Simulation summary

WC predicts that the (001) surface of Ni3In2Sb2 [C2/m] (10.3 Å film) has a calculated bandgap energy of 0.0 eV.